Simulation summary

crystal; symmetry; case; functional; remark; result; lab value
Ga2SeS; P3m1, no. 156; P3m1-ordered, unlike-pair fraction 0%; PBE+D3; doubtful: it includes the strain energy of another functional's geometry; energy relative to the P-6m2 ordering with 33% unlike pairs 0.161 meV per atom; -
Ba2TiNbS6; P-3m1; -; DFT (LDA); -; volume 21.7 Å3/atom; -
alpha-AgSbS2; C2/c; -1.5% uniaxial strain along [001]; PBE0@PBE; -; computed E_g 2.83 eV; unstrained AgSbS2 (miargyrite, C2/c): band gap = 1.7 eV
Na2H2AsI; Pm, no. 6; -; DFT-PBEsol; -; ΔH_f -0.59 eV atom⁻¹; -
FeNiPBr; -; 2D sheet, uniaxial strain of +0.8% in the sheet plane, transverse to the shortest primitive vector; PET-OMat-S (machine-learned potential); without LO-TO splitting; highest optical phonon frequency at Γ 378 cm-1; -
Ta2ZrCaO8; C2, no. 5; -1% (100) biaxial strain; DFT-PBEsol; -; "hole conductivity effective mass (directional harmonic mean) 1.957 m_e; ΔE vs. the undeformed cell 2.799 meV per atom; average in-plane stress (tensile positive) -3.600 GPa"; -
33R-SiC; R3m; -; DFT-PBEsol; -; computed E_g 1.87 eV; band gap = 3.0 eV (33R, 4.2 K)
Al2Li2Se3Te; C2, no. 5; -; PET-MAD-S 1.6+D3(BJ) (machine-learned potential); without LO-TO splitting; highest optical phonon frequency at Γ 385 cm-1; -
GaIn2P3; P3m1, no. 156; biaxially strained by +2% in the (0001) plane, cell otherwise fixed; GFN1-xTB (tight binding); -; "ΔE vs. the undeformed cell 9.398 meV per atom; average in-plane stress (tensile positive) 2.894 GPa"; -
LaLuAl2O6; R32; -; DFT-r2SCAN; -; effective mass of electrons 1.45 m_e; -
BaSrCu2O4; Amm2; -; revTPSS; -; density of states within about 0.2 eV of the Fermi energy 0.178 states/eV per atom; -
Sc4Al3N7; Immm; +2.4% biaxial strain in the (001) plane; MACE-MPA-0 (machine-learned potential); -; "ΔE vs. the undeformed cell 17.45 meV per atom; average in-plane stress (tensile positive) 10.89 GPa"; -
PdPt2Ni9; P4/mmm; -; PET-OMat-S (machine-learned potential); -; "G_H 86.05 GPa; E_VRH 225.8 GPa; c11 274.8 GPa; c12 162.3 GPa; c13 162.7 GPa; c33 273.2 GPa"; -
Sn2FeNaO6; C2/c, no. 15; -; DFT-PBEsol; not the ground state; ΔH_f -1.52 eV atom⁻¹; -
AlGaInAs3; P3m1, no. 156; -; DFT-PBEsol; -; "c44 29.94 GPa; Poisson's ratio (Voigt–Reuss–Hill average) 0.274; empirically predicted hardness H_V 5.177 GPa; polycrystalline P-wave velocity 4.732 km/s; transverse acoustic velocity v_T in polycrystalline form 2.640 km/s; θ_D from elastic constants 301.1 K"; -
perovskite potassium zinc fluoride; Pm-3m, no. 221; uniaxially strained by -2.25% along [001], zero transverse strain; PET-OMat-S (machine-learned potential); -; "ΔE vs. the undeformed cell 2.906 meV per atom; uniaxial stress (+ tensile, − compressive) -3.024 GPa"; -
As3Al2N2P3; R3m, no. 160; pressure: 2.5 GPa; DFT-PBEsol; -; "calculated density 3.736 g cm⁻³; average nearest-neighbor distance ⟨d_NN⟩ 2.129 Å; mean bond length between the As site and its 4 nearest neighbours 2.487 Å"; -
MnRbP3O9; R3, no. 146; -; DFT-r2SCAN; -; total magnetic moment per atom 0.00 μ_B/atom; -
Pb3Sn2Si3; Pm, no. 6; -; r2SCAN+rVV10; doubtful: it includes the strain energy of another functional's geometry; ΔH_f 0.33 eV atom⁻¹; -
Nb2VCN2; P-6m2, no. 187; -; MACE-MPA-0 (machine-learned potential); -; "G_H 104.0 GPa; E_VRH 278.3 GPa; c11 449.9 GPa; c12 190.9 GPa; c13 192.1 GPa; c33 526.8 GPa"; -
TiCo; Pm-3m; at 4 GPa; DFT-r2SCAN; doubtful; "density of states within about 0.2 eV of the Fermi energy 0.624 states/eV per atom; spin polarisation near the Fermi level 66.40 %; maximum site-projected spin moment 1.331 Bohr magnetons"; -
RbNiCl3; P63/mmc; -1% biaxial strain in the (0001) plane; PET-OMat-S (machine-learned potential); without LO-TO splitting; highest optical phonon frequency at Γ 272 cm-1; -
CoFe4; Fmmm, no. 69; under uniaxial strain of +1% in the [010] direction; MEAM (force field); -; volume 11.6 Å3/atom; -
HgZnTe2; P-4m2, no. 115; -; WC; -; volume 31.0 Å3/atom; -